First-principles data

An O atom (bonded to 3 In; 3.09 Å from the defect) at interstitial H (charge -1; as a hydroxyl; nearest metals Ga at 2.4 Å, Ga at 2.6 Å, Ga at 2.6 Å, In at 2.7 Å and In at 3.4 Å) in amorphous oxide of In and Ga in the atomic ratio 1:1 was studied in HSE06 on r2SCAN geometries (remark: such values missed their lab check; a learned potential made the glass; metals trap two of the electrons, and in HSE06 such forms are almost never as stable as charge +1), where its ¹⁷O quadrupolar coupling constant C_Q equals 4.38 MHz. An O atom (bonded to 3 In and 1 Ga; 2.69 Å from the defect) at an O vacancy holding one H (charge -1; as H on metal; the missing O was bonded to 2 In and 2 Ga; nearest metals In at 1.9 Å, Ga at 2.1 Å, In at 2.2 Å, Ga at 2.3 Å and Ga at 3.4 Å) in amorphous oxide of In and Ga in the atomic ratio 2:1 was studied in r2SCAN meta-GGA (remark: such values missed their lab check; a learned potential made the glass; it may ionize in a larger cell; metals trap two of the electrons, and in HSE06 such forms are almost never as stable as charge +1; includes a lasting rearrangement of the glass), where its ¹⁷O quadrupolar coupling constant C_Q equals 1.51 MHz and its quadrupole asymmetry parameter η equals 0.35. An O atom (bonded to 4 Zn; 3.35 Å from the defect) at an O vacancy (charge 0; the missing O was bonded to 1 In and 3 Zn; nearest metals Zn at 1.7 Å, Zn at 1.9 Å, Zn at 2.0 Å, In at 2.6 Å and Zn at 3.1 Å) in amorphous oxide of In and Zn in the atomic ratio 1:5 was studied in HSE06 on r2SCAN geometries (remark: such values missed their lab check; a learned potential made the glass; it may ionize in a larger cell), where its ¹⁷O quadrupolar coupling constant C_Q equals -2.51 MHz. An O atom (bonded to 2 Ga and 1 Zn; 3.03 Å from the defect) at an O vacancy holding two H (charge +2; as one H on metal and a hydroxyl; the missing O was bonded to 1 Ga and 3 Zn; nearest metals Ga at 1.8 Å, Zn at 1.9 Å, Zn at 2.5 Å, Ga at 3.2 Å and Zn at 3.2 Å) in amorphous oxide of Ga and Zn in the atomic ratio 1:5 was studied in LAK on r2SCAN geometries (remark: such values missed their lab check; a learned potential made the glass), where its ¹⁷O quadrupolar coupling constant C_Q equals 4.17 MHz. Within HSE06 on r2SCAN geometries, an O atom (bonded to 3 Ga; 2.81 Å from the defect) at an O vacancy with two H 3.5 and 4.1 Å away (charge 0; as two H on metals; the missing O was bonded to 1 In and 2 Ga; the metals nearest to the vacant site are Ga at 2.0 Å, In at 2.0 Å, Ga at 2.3 Å, In at 3.0 Å and In at 3.5 Å) in amorphous In-Ga oxide (In:Ga = 1:2) (remark: such values missed their lab check; a learned potential made the glass) is found to have a ¹⁷O quadrupolar coupling constant C_Q of 6.60 MHz. An O atom (bonded to 3 Ga; 2.74 Å from the defect) at an O vacancy holding two H (charge 0; as two H on metals; the missing O was bonded to 1 In, 1 Ga and 1 Zn; nearest metals Ga at 1.7 Å, Zn at 2.1 Å, In at 2.3 Å, Ga at 3.3 Å and Ga at 3.7 Å) in amorphous In-Ga-Zn oxide (In:Ga:Zn = 1:4:1) was studied in r2SCAN meta-GGA (remark: such values missed their lab check; a learned potential made the glass), where its ¹⁷O quadrupolar coupling constant C_Q equals 6.08 MHz and its quadrupole asymmetry parameter η equals 0.13. Within HSE06 on r2SCAN geometries, an O atom (bonded to 2 In and 2 Zn; to 1 In and 2 Zn without the defect; 3.14 Å from the defect) at an O vacancy holding one H (charge -1; as H on metal; the missing O was bonded to 1 In, 1 Ga and 2 Zn; nearest metals Ga at 2.0 Å, Zn at 2.1 Å, Zn at 2.1 Å, In at 2.5 Å and Ga at 3.3 Å) in amorphous multicomponent oxide with In, Ga and Zn cations in a mole ratio of 3:1:2 (remark: such values missed their lab check; a learned potential made the glass; it may ionize in a larger cell; metals trap two of the electrons, and in HSE06 such forms are almost never as stable as charge +1) is found to have a ¹⁷O quadrupolar coupling constant C_Q of 2.98 MHz. Within LAK on r2SCAN geometries, an O atom (bonded to 2 In and 1 Ga; 3.02 Å from the defect) at an O vacancy (charge 0; the missing O was bonded to 3 In; nearest metals In at 1.4 Å, In at 2.1 Å, In at 2.2 Å, Ga at 3.1 Å and Zn at 3.3 Å) in amorphous multicomponent oxide with In, Ga and Zn cations in a mole ratio of 2:3:1 (remark: such values missed their lab check; a learned potential made the glass) is found to have a ¹⁷O quadrupolar coupling constant C_Q of 5.83 MHz. Within r2SCAN meta-GGA, an O atom (neighbours Ga at 1.88 Å (which has 5 O), Zn at 1.97 Å (4 O), Zn at 1.98 Å (3 O), Zn at 1.98 Å (3 O); 2.61 Å from the defect) at an O vacancy (charge 0; the missing O was bonded to 1 Ga and 2 Zn; nearest metals Ga at 1.5 Å, Zn at 1.5 Å, Zn at 2.1 Å, Ga at 3.2 Å and Zn at 3.4 Å) in amorphous oxide of Ga and Zn in the atomic ratio 1:2 (remark: such values missed their lab check; a learned potential made the glass) is found to have a ¹⁷O quadrupolar coupling constant C_Q of 3.09 MHz and a quadrupole asymmetry parameter η of 0.46. An O atom (bonded to 1 In, 1 Ga and 1 Zn; 3.52 Å from the defect) at an O vacancy holding one H (charge +1; as H on metal; the missing O was bonded to 2 Ga and 1 Zn; nearest metals Ga at 1.8 Å, Ga at 1.9 Å, Zn at 2.2 Å, Ga at 2.9 Å and Zn at 3.4 Å) in amorphous multicomponent oxide with In, Ga and Zn cations in a mole ratio of 1:3:2 was studied in LAK on r2SCAN geometries (remark: such values missed their lab check; a learned potential made the glass), where its ¹⁷O quadrupolar coupling constant C_Q equals 4.63 MHz. Within HSE06 on r2SCAN geometries, an O atom (bonded to 1 In and 2 Ga; 3.52 Å from the defect) at interstitial H (charge -1; as H on metal; nearest metals Ga at 1.5 Å, Ga at 2.6 Å, Ga at 2.7 Å, In at 2.8 Å and Ga at 3.1 Å) in amorphous oxide of In and Ga in the atomic ratio 1:5 (remark: such values missed their lab check; a learned potential made the glass; usually not the lowest form at this charge; includes a lasting rearrangement of the glass) is found to have a ¹⁷O quadrupolar coupling constant C_Q of 3.84 MHz. Within HSE06 on r2SCAN geometries, an O atom (bonded to 1 In and 3 Zn; 3.02 Å from the defect) at an O vacancy holding two H (charge 0; as two H on metals; the missing O was bonded to 1 In and 2 Zn; nearest metals Zn at 2.0 Å, In at 2.1 Å, Zn at 2.3 Å, In at 3.4 Å and In at 3.4 Å) in amorphous oxide of In and Zn in the atomic ratio 2:1 (remark: such values missed their lab check; a learned potential made the glass) is found to have a ¹⁷O quadrupolar coupling constant C_Q of 2.77 MHz. Within HSE06 on r2SCAN geometries, an O atom (bonded to 1 In, 1 Ga and 2 Zn at 1.81 to 2.24 Å) in amorphous multicomponent oxide with In, Ga and Zn cations in a mole ratio of 1:2:1 (defect-free, melt-quenched sample 5) (remark: such values missed their lab check; a learned potential made the glass) is found to have a ¹⁷O quadrupolar coupling constant C_Q of 2.16 MHz. An O atom (bonded to 1 Ga and 2 Zn at 1.80 to 1.95 Å) (the 3rd highest in coupling of 3 such) in amorphous Ga-Zn oxide (Ga:Zn = 1:1) (defect-free, quenched sample 6) was studied in HSE06 on r2SCAN geometries (remark: such values missed their lab check; a learned potential made the glass), where its ¹⁷O quadrupolar coupling constant C_Q equals 4.34 MHz. Within HSE06 on r2SCAN geometries, an O atom (of a hydroxyl; neighbours Ga at 2.07 Å (which has 5 O), Ga at 2.23 Å (6 O), In at 2.26 Å (6 O); H at 0.984 Å; 0.98 Å from the defect) at interstitial H (charge -1; as a hydroxyl; nearest metals Ga at 2.5 Å, In at 2.7 Å, Ga at 2.7 Å, In at 2.9 Å and Ga at 3.1 Å) in amorphous multicomponent oxide with In, Ga and Zn cations in a mole ratio of 3:1:1 (remark: such values missed their lab check; a learned potential made the glass; it may ionize in a larger cell; metals trap two of the electrons, and in HSE06 such forms are almost never as stable as charge +1; includes a lasting rearrangement of the glass) is found to have a ¹⁷O quadrupolar coupling constant C_Q of -6.14 MHz and a quadrupole asymmetry parameter η of 0.14. An O atom (bonded to 3 In; 2.29 Å from the defect) at interstitial H (charge -1; as a hydroxyl; nearest metals Zn at 2.4 Å, In at 2.6 Å, In at 2.7 Å, In at 3.0 Å and In at 3.3 Å) in amorphous multicomponent oxide with In, Ga and Zn cations in a mole ratio of 4:1:1 was studied in LAK on r2SCAN geometries (remark: such values missed their lab check; a learned potential made the glass; metals trap two of the electrons, and in HSE06 such forms are almost never as stable as charge +1; includes a lasting rearrangement of the glass), where its ¹⁷O quadrupolar coupling constant C_Q equals 4.74 MHz. Within HSE06 on r2SCAN geometries, an O atom (bonded to 2 In and 1 Ga; to 4 In without the defect; 2.30 Å from the defect) at an O vacancy with one H 2.3 Å away (charge -1; as H on metal; the missing O was bonded to 4 In; the metals nearest to the vacant site are Ga at 1.6 Å, In at 2.2 Å, In at 2.3 Å, In at 2.6 Å and In at 3.7 Å) in amorphous oxide of In and Ga in the atomic ratio 3:1 (remark: such values missed their lab check; a learned potential made the glass; it may ionize in a larger cell; metals trap two of the electrons, and in HSE06 such forms are almost never as stable as charge +1) is found to have a ¹⁷O quadrupolar coupling constant C_Q of 3.10 MHz. Within r2SCAN meta-GGA, an O atom (bonded to 2 Ga and 1 Zn at 1.84 to 2.02 Å) in amorphous oxide of Ga and Zn in the atomic ratio 2:1 (defect-free, melt-quenched sample 6) (remark: such values missed their lab check; a learned potential made the glass) is found to have a ¹⁷O quadrupolar coupling constant C_Q of 4.98 MHz and a quadrupole asymmetry parameter η of 0.21. Within HSE06 on r2SCAN geometries, an O atom (bonded to 3 In and 1 Zn; to 2 In and 1 Zn without the defect; 2.93 Å from the defect) at interstitial H (charge -1; as a hydroxyl; nearest metals Zn at 2.4 Å, In at 2.6 Å, In at 2.9 Å, In at 3.0 Å and In at 3.0 Å) in amorphous oxide of In and Zn in the atomic ratio 5:1 (remark: such values missed their lab check; a learned potential made the glass; the structure isn't a minimum in HSE06; it may ionize in a larger cell; metals trap two of the electrons, and in HSE06 such forms are almost never as stable as charge +1; includes a lasting rearrangement of the glass) is found to have a ¹⁷O quadrupolar coupling constant C_Q of 2.09 MHz. Within HSE06 on r2SCAN geometries, an O atom (neighbours In at 2.12 Å (which has 6 O), In at 2.14 Å (3 O), In at 2.15 Å (6 O); 2.67 Å from the defect) at an O vacancy holding two H (charge 0; as two H on metals; the missing O was bonded to 3 In; nearest metals In at 2.2 Å, In at 2.3 Å, In at 2.4 Å, In at 3.2 Å and In at 3.2 Å) in In₂O₃ in the amorphous phase (remark: such values missed their lab check; a learned potential made the glass) is found to have a ¹⁷O quadrupolar coupling constant C_Q of 4.24 MHz and a quadrupole asymmetry parameter η of 0.71. An O atom (bonded to 1 In and 2 Ga; 2.62 Å from the defect) at an O vacancy with one H 2.2 Å away (charge -1; as H on metal; the missing O was bonded to 2 In and 2 Ga; the metals nearest to the vacant site are In at 1.5 Å, Zn at 1.7 Å, In at 2.3 Å, Ga at 2.8 Å and Ga at 3.7 Å) in amorphous In-Ga-Zn oxide (In:Ga:Zn = 4:2:3) was studied in LAK on r2SCAN geometries (remark: such values missed their lab check; a learned potential made the glass; metals trap two of the electrons, and in HSE06 such forms are almost never as stable as charge +1; the sign means little, as η is near 1), where its ¹⁷O quadrupolar coupling constant C_Q equals -3.88 MHz. Within HSE06 on r2SCAN geometries, an O atom (bonded to 3 In and 1 Zn; 3.47 Å from the defect) at an O vacancy (charge +2; the missing O was bonded to 3 In and 1 Zn; nearest metals In at 2.0 Å, Zn at 2.2 Å, In at 2.4 Å, In at 2.5 Å and In at 3.5 Å) in amorphous oxide of In and Zn in the atomic ratio 1:1 (remark: such values missed their lab check; a learned potential made the glass) is found to have a ¹⁷O quadrupolar coupling constant C_Q of 1.80 MHz. Within LAK on r2SCAN geometries, an O atom (bonded to 2 In and 1 Ga; 3.15 Å from the defect) at an O vacancy (charge +2; the missing O was bonded to 3 Ga; nearest metals Ga at 1.6 Å, Ga at 2.1 Å, Ga at 2.7 Å, Ga at 2.7 Å and In at 3.2 Å) in a-InGaZnO₄ (cooling rate 3 K/ps) (remark: such values missed their lab check; a learned potential made the glass; includes a lasting rearrangement of the glass) is found to have a ¹⁷O quadrupolar coupling constant C_Q of -5.00 MHz. Within HSE06 on r2SCAN geometries, an O atom (bonded to 1 In, 1 Ga and 1 Zn; 1.46 Å from the defect) at interstitial H (charge +1; as a hydroxyl; nearest metals Ga at 2.3 Å, Zn at 2.5 Å, Ga at 2.7 Å, In at 2.7 Å and Ga at 3.0 Å) in amorphous multicomponent oxide with In, Ga and Zn cations in a mole ratio of 3:2:1 (remark: such values missed their lab check; a learned potential made the glass) is found to have a ¹⁷O quadrupolar coupling constant C_Q of -3.24 MHz. Within HSE06 on r2SCAN geometries, an O atom (bonded to 3 Ga; 3.05 Å from the defect) at interstitial H (charge -1; as a hydroxyl; nearest metals Ga at 2.4 Å, Ga at 2.5 Å, Ga at 2.7 Å, Ga at 2.7 Å and Ga at 2.8 Å) in Ga₂O₃ in the amorphous phase (remark: such values missed their lab check; a learned potential made the glass; metals trap two of the electrons) is found to have a ¹⁷O quadrupolar coupling constant C_Q of 6.07 MHz. An O atom (bonded to 2 Ga and 1 Zn; 2.96 Å from the defect) at an O vacancy holding two H (charge +2; as one H on metal and a hydroxyl; the missing O was bonded to 3 Ga; nearest metals Ga at 1.6 Å, Ga at 2.6 Å, Ga at 3.0 Å, Ga at 3.3 Å and Ga at 3.3 Å) in amorphous oxide of Ga and Zn in the atomic ratio 5:1 was studied in HSE06 on r2SCAN geometries (remark: such values missed their lab check; a learned potential made the glass; the sign means little, as η is near 1), where its ¹⁷O quadrupolar coupling constant C_Q equals 5.83 MHz. Within HSE06 on r2SCAN geometries, an O atom (bonded to 1 In, 1 Ga and 2 Zn; to 1 In and 3 Zn without the defect; 3.46 Å from the defect) at an O vacancy holding one H (charge -1; as H on metal; the missing O was bonded to 4 Zn; nearest metals Zn at 1.8 Å, Zn at 1.9 Å, Zn at 2.1 Å, Zn at 2.1 Å and Ga at 3.5 Å) in amorphous In-Ga-Zn oxide (In:Ga:Zn = 5:1:6) (remark: such values missed their lab check; a learned potential made the glass; it may ionize in a larger cell; metals trap two of the electrons, and in HSE06 such forms are almost never as stable as charge +1; the sign means little, as η is near 1) is found to have a ¹⁷O quadrupolar coupling constant C_Q of 2.40 MHz. Within r2SCAN meta-GGA, an O atom (bonded to 4 Zn at 1.93 to 2.07 Å) in amorphous oxide of In and Zn in the atomic ratio 1:3 (defect-free, melt-quenched sample 7) (remark: such values missed their lab check; a learned potential made the glass) is found to have a ¹⁷O quadrupolar coupling constant C_Q of -1.39 MHz and a quadrupole asymmetry parameter η of 0.49. An O atom (neighbours Ga at 1.86 Å (which has 4 O), In at 2.09 Å (5 O), In at 2.19 Å (6 O); 2.49 Å from the defect) at interstitial H (charge -1; as H on metal; nearest metals Zn at 1.6 Å, In at 1.9 Å, Ga at 2.5 Å, Ga at 3.0 Å and Ga at 3.4 Å) in amorphous multicomponent oxide with In, Ga and Zn cations in a mole ratio of 1:1:2 was studied in r2SCAN meta-GGA (remark: such values missed their lab check; a learned potential made the glass; usually not the lowest form at this charge; includes a lasting rearrangement of the glass), where its ¹⁷O quadrupolar coupling constant C_Q equals 5.03 MHz and its quadrupole asymmetry parameter η equals 0.36. Within r2SCAN meta-GGA, an O atom (bonded to 3 In at 2.05 to 2.16 Å) in amorphous multicomponent oxide with In, Ga and Zn cations in a mole ratio of 10:1:1 (defect-free, melt-quenched sample 5) (remark: such values missed their lab check; a learned potential made the glass) is found to have a ¹⁷O quadrupolar coupling constant C_Q of 4.79 MHz and a quadrupole asymmetry parameter η of 0.34. Within HSE06 on r2SCAN geometries, an O atom (bonded to 1 In, 1 Ga and 1 Zn; 3.15 Å from the defect) at an O vacancy (charge +2; the missing O was bonded to 2 In and 2 Zn; nearest metals Zn at 2.2 Å, Zn at 2.2 Å, Ga at 2.7 Å, In at 2.8 Å and In at 2.9 Å) in amorphous multicomponent oxide with In, Ga and Zn cations in a mole ratio of 1:1:4 (remark: such values missed their lab check; a learned potential made the glass) is found to have a ¹⁷O quadrupolar coupling constant C_Q of 3.63 MHz. Within r2SCAN meta-GGA, an O atom (bonded to 2 In and 2 Zn at 1.95 to 2.29 Å) in amorphous oxide of In and Zn in the atomic ratio 1:2 (defect-free, melt-quenched sample 6) (remark: such values missed their lab check; a learned potential made the glass) is found to have a ¹⁷O quadrupolar coupling constant C_Q of -1.76 MHz and a quadrupole asymmetry parameter η of 0.82.